DFT results

Calculations on C(i) in θ-aluminium oxide (at the energy minimum of the migration path) with PBEsol (remark: not checked against measurements) yield a min eig(Pij), elastic dipole tensor, q = -2, EF − E_VBM = 0 (positive for expansion) of 14.4 eV, an elastic dipole tensor, middle principal component, q = -2, EF at VBM, positive if the defect expands the lattice of 16.7 eV and a largest elastic dipole eigenvalue at charge -2, Fermi energy at the valence-band maximum (positive if the lattice expands) of 24.6 eV.
With r2SCAN, we obtain for Sb on Sn's site next to a vacancy of O in rutile SnO2 in P42/mnm (in its lowest form at each charge) (remark: the pair may not be bound; not checked against measurements) a min eig(Pij), elastic dipole tensor, q = +3, EF − E_VBM = 0 (positive for expansion) of -6.1 eV, an elastic dipole tensor, middle principal component, q = +3, EF at VBM, positive if the defect expands the lattice of 4.7 eV and a largest elastic dipole eigenvalue at charge +3, Fermi energy at the valence-band maximum (positive if the lattice expands) of 6.1 eV.
Calculations on a nearest-neighbor Ca(Hf)–S(O) pair in monoclinic hafnium dioxide in P21/c (charge-state-specific ground-state geometry) with DD-r2SCAN (remark: not checked against measurements) yield a min eig(Pij), elastic dipole tensor, q = +2, EF − E_VBM = 0 (positive for expansion) of 15.6 eV, an elastic dipole tensor, middle principal component, q = +2, EF at VBM, positive if the defect expands the lattice of 20.6 eV and a largest elastic dipole eigenvalue at charge +2, Fermi energy at the valence-band maximum (positive if the lattice expands) of 30.8 eV.
Calculations on a nearest-neighbor C(Si)–N(C) pair in zinc-blende carborundum (charge-state-specific ground-state geometry) with r2SCAN (remark: not checked against measurements) yield a min eig(Pij), elastic dipole tensor, q = +1, EF − E_VBM = 0 (positive for expansion) of -20.3 eV, an elastic dipole tensor, middle principal component, q = +1, EF at VBM, positive if the defect expands the lattice of -20.3 eV and a largest elastic dipole eigenvalue at charge +1, Fermi energy at the valence-band maximum (positive if the lattice expands) of 3.4 eV.
Calculations on a nearest-neighbor S(N)–v(N) pair in wurtzite aluminium nitride in P63mc (charge-state-specific ground-state geometry) with r2SCAN (remark: not checked against measurements) yield a lowest principal elastic dipole moment at charge 0 (positive sign: defect expands the lattice) of 12.3 eV, a middle principal value of the elastic dipole tensor Pij at q = 0 (positive = expands the crystal) of 13.3 eV and a maximum eigenvalue of the elastic dipole tensor Pij for q = 0 (positive = expansive) of 26.3 eV.
Calculations on a nearest-neighbor As(Ga)–Mg(Ga) pair in zinc-blende gallium(III) arsenide in F-43m (charge-state-specific ground-state geometry) with HSE06 yield a min eig(Pij), elastic dipole tensor, q = -1, EF − E_VBM = 0 (positive for expansion) of 4.2 eV, an elastic dipole tensor, middle principal component, q = -1, EF at VBM, positive if the defect expands the lattice of 9.2 eV and a largest elastic dipole eigenvalue at charge -1, Fermi energy at the valence-band maximum (positive if the lattice expands) of 10.0 eV.
With HSE06, we obtain for Sc on Mg's site next to a vacancy of O in MgO in Fm-3m (in its lowest form at each charge) (remark: not checked against measurements) a min eig(Pij), elastic dipole tensor, q = +1, EF − E_VBM = 0 (positive for expansion) of 6.2 eV, an elastic dipole tensor, middle principal component, q = +1, EF at VBM, positive if the defect expands the lattice of 6.2 eV and a largest elastic dipole eigenvalue at charge +1, Fermi energy at the valence-band maximum (positive if the lattice expands) of 7.0 eV.